Calculated properties

Crystal	Space group	Case	Method	¹¹⁵In nuclear quadrupole coupling constant [MHz]	∫(ρ↑ − ρ↓) dV over the atom's Voronoi cell [electrons]
bixbyite indium(III) oxide	Ia-3, no. 206	Cr_In center, charge +1, spin 1, on the In site with 6 O at a mean 2.19 Å, about C2 symmetry, nucleus: In with 6 O at 2.16 to 2.30 Å, 3.79 Å from the atom with the most spin, mean of 2 alike	r2SCAN on HSE06 geometries	161	0.001
IGZO	P2/m, no. 10	Re_Ga center, Ga and Zn ordered in rows, charge +3, spin 1/2, about Cs symmetry, nucleus: In with 6 O at 2.14 to 2.38 Å, 3.74 Å from the atom with the most spin	DD-PBE0 on HSE06 geometries	238	0.005